First-principles data

When In4SiGeS10 (P1) is calculated with hybrid DFT (HSE06), the energy relative to the composition-weighted average of In2GeS5 and In2SiS5 in their P1 forms is 0.048 meV/atom.